Calculated properties

Compound	Symmetry	Case	Functional	Remark	Result
gaseous Cu(hfac)(N2)	-	hfac: hexafluoroacetylacetonato	PBE0-D3(BJ)	-	total dipole moment 2.92 D; orbital energy of the HOMO -7.41 eV; computed H-L gap 4.87 eV; zero-point vibrational correction 197.1 kJ mol⁻¹; standard absolute molar entropy, 298 K 530 J/(mol K); wavenumber of the strongest IR-active mode in the harmonic approximation 1196 cm⁻¹
homogeneous gas reaction in which TiCl$_4$ and AlH$_3$ swap ligands to yield TiHCl$_3$ and AlH$_2$Cl	-	-	collision-limit rate theory on PW6B95-D3(BJ)//ωB97X-D3(BJ)	not checked against measurements; no saddle was found, and the real rate may be far lower	common logarithm of an upper bound on the second-order rate coefficient in cm³ molecule⁻¹ s⁻¹ at 100 °C in the infinite-pressure limit -9.6; common logarithm of an upper bound on the second-order rate coefficient in cm³ molecule⁻¹ s⁻¹ at 200 °C in the infinite-pressure limit -9.5; common logarithm of an upper bound on the second-order rate coefficient in cm³ molecule⁻¹ s⁻¹ at 300 °C in the infinite-pressure limit -9.4; common logarithm of an upper bound on the second-order rate coefficient in cm³ molecule⁻¹ s⁻¹ at 400 °C in the infinite-pressure limit -9.3
ferroelectric LiNbO$_3$	R3c, No. 161	interstitial phosphorus atom	DD-RSH-CAM	a lower state may be missing; an unsure finite-size correction; this method missed its lab check	E(3+/5+) - E$_{VBM}$ 3.86 eV; E$_{CBM}$ - E(3+/5+) 2.43 eV
Mn at the (10-12)[1-210] symmetric tilt grain boundary in hcp Ru	-	substituting for Ru, 2.92 solute atoms per nm²	DFT (PBEsol)	the functionals differ on the solute's moment	Mn solute magnetic moment 1.12 μ_B
methylated amorphous SiO2 (a model of SiOCH), with 2.8 Si-CH3 and 1.4 OH per nm²	-	reaction [C5H7O2]* + MoO2Cl2 → Cl* + [C5H7O2]MoO2Cl* at a full inhibitor layer of acetylacetone (enol) (bound by Hacac + OH* → C5H7O2* + H2O; 0.7 per nm²), 1.45 nm² cell, gas at 10 Pa	transition-state theory on r²SCAN+rVV10	not checked against measurements; from a constrained structure, not a true saddle; one patch of a glass that a learned potential made; the slab may have a lower form; with estimated vibrations	log10 A (s⁻¹), reaction from the adsorbed state, 400 °C 12.4; log10 of the rate constant from the adsorbed state in s⁻¹ at 400 °C -3.0
the gas-phase dissociative ionization e⁻ + SnMeF3 → SnF3⁺ + CH3 + 2 e⁻	-	-	ωB97M-V//ωB97X-D3(BJ)	not checked against measurements	0 K thermochemical limit for the reaction 13.20 eV
gas-phase silylation Ti(N(CH3)2)3Cp + SiH4 → Ti(N(CH3)2)3(SiH3) + CpH	-	-	ωB97M-V//ωB97X-D3(BJ)	not checked against measurements	enthalpy of the singlet transition state relative to the separated reactants at 298 K 243.5 kJ mol⁻¹
diamond-cubic Ge	Fd-3m	In migration by the interstitial mechanism, path: the lowest for long-range travel, charge +1	r2SCAN meta-GGA	a rival form or path lies close; this method missed its lab check	migration energy E$_m$ at ΔV/V$_0$ = -1.5% (hydrostatic) 1.253 eV; migration energy E$_m$ at ΔV/V$_0$ = +1.5% (hydrostatic) 1.174 eV; activation energy for migration in the most favorable orientation, (001) biaxial strain of -2% 1.252 eV; activation energy for migration in the most favorable orientation, (001) biaxial strain of +2% 1.123 eV; lowest migration barrier over all orientations with uniaxial stress along [110] giving -1% strain 1.213 eV; lowest migration barrier over all orientations with uniaxial stress along [110] giving +1% strain 1.179 eV
reaction IrCp(CO)2* + O* → Ir(cyclo[CCHCHCHCH])(CO)2* + OH* on Ir(211)	-	-	RPBE//rev-vdW-DF2	a pose with a barely broken bond is lower	activation energy relative to the separately adsorbed reactants 2.41 eV
interstitial H in amorphous InGaZnO4 (cooled at 270 K/ps)	-	mean over samples, Fermi level at the conduction band minimum, against ½H2	HSE06 hybrid DFT	a learned potential made the glass; not checked against measurements	site-minimum formation energy, charge +1 -1.12 eV; formation energy E$_f$ at the most favorable site for charge -1, with the -1 state restricted to the hydride 0.55 eV
rutile TiO$_2$	P4$_2$/mnm, No. 136	zinc replacing titanium, charge 0, atom: O with 1 O at 1.48 Å and 2 Ti at 1.98 to 2.13 Å, 2.9 Å from the defect	PBEsol ΔSCF on r²SCAN geometries	such values missed their lab check	ΔE$_B$(O 1s) relative to the perfect crystal 2.19 eV
amorphous 3:1:1 indium-gallium-zinc oxide	-	O atom (bonded to 3 In at 2.06 to 2.15 Å) (the lower in coupling of 2 such), melt-quench model no. 1, without defects	HSE06 on r²SCAN geometries	such values missed their lab check; a learned potential made the glass	¹⁷O NMR quadrupolar coupling parameter C_Q -3.18 MHz
gaseous NEt	-	name: ethylnitrene	ωB97M-V without VV10//ωB97X-D3(BJ)	not checked against measurements	average static electronic dipole polarizability 5.12 Å^3
ZrCl$_4$ on Si(100)-(2×1) with each dimer atom capped by a single H	-	molecular adsorbate, areal density 0.85 nm⁻²	r²SCAN+rVV10	-	adsorbate net charge from Bader analysis -0.05 e; adsorption-induced vacuum level shift 0.40 eV
an isolated pair of neutral Li and Re atoms	-	lowest electronic state found, relative to the separate atoms	scalar-relativistic MP2	not checked against measurements	E$_{int}$ at R = 0.125 Å 9387.0 eV; E$_{int}$ at R = 0.15 Å 6685.2 eV; E$_{int}$ at R = 0.2 Å 3689.0 eV; E$_{int}$ at R = 0.25 Å 2238.1 eV; E$_{int}$ at R = 0.3 Å 1461.2 eV; E$_{int}$ at R = 0.35 Å 999.3 eV
HF adsorbed on diamond(111), with one H on each top C atom	-	coverage 1.14 per nm², intact	RPBE-D3//r²SCAN+rVV10	not checked against measurements	ΔE$_{ads}$ (negative means binding) -0.13 eV
[Ga(C$_2$H$_7$NO)(C$_2$H$_8$NO)(OH)(H$_2$O)$_2$]3+ cation in aqueous media	-	octahedral, singlet, ligand bound by 2 alcohol OH and 1 amine N, protonated at amine N and coordinated alcohol O ×2; ligand, in any protonation state: ethanolamine	ωB97M-V/SMD//B3LYP-D4 with no outer waters	-	HOMO eigenvalue -11.348 eV; LUMO energy (may be a diffuse state) 0.312 eV; solvation free energy (continuum model) -1695.5 kJ mol⁻¹; molecular dipole moment referenced to the center of mass 3.46 D
initially bare GaAs(110), after adsorbing 17.7 Cl per nm²	-	1.35 nm² cell	r²SCAN+rVV10	a rebuilt layer, which a real surface needn't reach; from a provisional projection	bond-averaged Cl-Ga ICOHP for added Cl atoms with Ga coordination number 1 -6.63 eV; average Cl–Ga ICOBI of added Cl atoms coordinated to 1 Ga 0.88
non-crystalline Al$_2$O$_3$ with 7.2 surface OH groups per square nanometer	-	reaction C3H9OSi* + H2 → C3H10OSi + H* at a full inhibitor layer of hexamethyldisilazane (bound by SiMe3(NHSiMe3) + H* → SiC3H9* + SiC3H11N; 2.7 per nm²), cell footprint 1.11 nm²	HSE06-D3(BJ)//r²SCAN+rVV10	r2SCAN+rVV10 missed its lab check on layers' densities and losses; one patch of a glass that a learned potential made; the slab has a lower form	E$_a$ from the adsorbed state 1.59 eV; transition-state level, with the zero of energy at the separated reactants 1.52 eV; reaction energy with the products still adsorbed, referenced to the separated reactants 0.87 eV; reaction energy including product desorption, relative to the separated reactants 2.22 eV; desorption energy of the gaseous by-product 1.35 eV
aqueous species WO(O$_2$)$_3$²⁻	-	roughly pentagonal bipyramidal, singlet, ligand bound by 6 O; ligand, in any protonation state: peroxide	B3LYP-D4/C-PCM with 12 explicit outer waters	-	mean W–O_ligand bond distance 2.000 Å; average W–O(oxo) bond length 1.737 Å; number of hydrogen bonds donated to outer-sphere water molecules 0.00; number of H-bonds accepted by the solute from the outer waters 9
interstitial O in a stack of amorphous SiO2 between TiN(001) electrodes with 1.7 more O per nm²	-	6.3 Å from the electrode's outer plane at interface 1, in the amorphous SiO2, 8.6×10¹³ per cm²	HSE06 hybrid DFT	one site in one model	charge state q(E$_F$ = E$_F$,electrode) -1 e; Bader electron transfer from the defect to the electrode -0.50; d(O–Si), shortest bond of the O atom 1.67 Å; Bader charge of the O atom -0.89 e
a-InZnO (In:Zn = 1:3)	-	Zn atom (bonded to 4 O at 1.92 to 2.04 Å), melt-quench model no. 3, without defects	LAK on r²SCAN geometries	such values missed their lab check; a learned potential made the glass	electric quadrupole interaction constant C_Q(⁶⁷Zn) 25.7 MHz
isolated neutral Ar–Ba atom pair	-	state: lowest found, energy reference: free atoms	scalar-relativistic LDA	not checked against measurements	E$_{int}$ at R = 2 Å 5.704 eV; E$_{int}$ at R = 2.2 Å 2.720 eV; E$_{int}$ at R = 2.4 Å 1.242 eV; E$_{int}$ at R = 2.6 Å 0.548 eV; E$_{int}$ at R = 2.8 Å 0.240 eV; E$_{int}$ at R = 3 Å 0.108 eV
intermediate in the aqueous cleavage of the Si-N bond of Si(NHSiH3)(NH2)2-NH2 (a cluster model of silicon nitride) by HF2⁻	-	3 further explicit waters, etchant at 1 mol/L, associative path; at this point: adduct	ωB97M-V/SMD//B3LYP-D4	-	Wiberg bond order (WBO) of the silicon–nitrogen bond to the leaving group 0.42; net atomic charge of the silicon centre from intrinsic atomic orbitals 1.76 e; IAO charge q(N) of the leaving atom -0.78 e; Wiberg bond order (WBO) of the new silicon–fluorine bond 0.46
heavily bismuth-doped InP (F-43m, 1.2×10²¹ dopant atoms/cm³ on 6.25% of the phosphorus sites)	-	ordered neutral dopants, r2SCAN+rVV10 lattice parameters of the pristine host, spin-orbit coupling neglected	r2SCAN meta-GGA	not checked against measurements	mean energy of the Bi p level in the valence band (above the valence band edge) -0.77 eV; bottom of the Bi p level in the valence band (above the valence band edge) -1.03 eV; top of the Bi p level in the valence band (above the valence band edge) -0.66 eV; filling of the Bi p level in the valence band 100 %; share on Bi of the Bi p level in the valence band 28 %
gaseous MoH2CpI	-	-	ωB97M-V//ωB97X-D3(BJ)	-	spin multiplicity M of the ground electronic state 1
adsorbate-free Mo (110) facet	-	C atom (in CH3; bonded to 3 H, and to 3 Mo of the surface) of the adsorbed product of the step GaMe3 → GaMe2* + Me*, adsorbate coverage of 0.89 per nm²	PBEsol ΔSCF on r²SCAN+rVV10 geometries	not checked against measurements; the product may have lower forms	C 1s core-level shift (CLS) referenced to C with 3 H and one Ga as bonded neighbors in the free TMGa molecule, corrected by adding the work function of the adsorbate-free surface -0.63 eV
gaseous NbMe3⁻	-	quartet, anion of: trimethylniobium	r²SCAN-D4//ωB97X-D3(BJ)	the doublet is spin-contaminated, so the true gap may differ much	electronic energy difference E(doublet) − E(quartet) 0.34 eV
gas-phase dissociation BH2(NEtMe) → BH(NEtMe) + H	-	-	ωB97M-V//ωB97X-D3(BJ)	not checked against measurements	bond cleavage energy at 0 K 4.58 eV
amorphous 3:1:2 indium-gallium-zinc oxide	-	O atom (bonded to 2 In and 1 Ga; 3.72 Å from the defect) at interstitial H (charge -1; as H on metal; nearest metals Zn at 1.7 Å, In at 2.0 Å, Ga at 2.9 Å, Zn at 2.9 Å and Zn at 3.2 Å)	HSE06 on r²SCAN geometries	such values missed their lab check; a learned potential made the glass; usually not the lowest form at this charge	¹⁷O NMR quadrupolar coupling parameter C_Q 5.20 MHz
single-atom Nb on a free-standing graphene monolayer with a C divacancy	-	-	HSE06+rVV10 on r²SCAN+rVV10 geometries	not checked against measurements; leaving the opening costs more	penetration barrier through the sheet from the landing site 2.20 eV
gas-phase reaction AuMe3(C2H4) → AuMe3 + C2H4	-	-	a collision-limit estimate on ωB97M-V//PBE0-D3(BJ)	not checked against measurements	upper limit of log10 k∞ (k∞ in s⁻¹) at 200 °C 10.5; upper limit of log10 k∞ (k∞ in s⁻¹) at 300 °C 11.9; upper limit of log10 k∞ (k∞ in s⁻¹) at 400 °C 12.9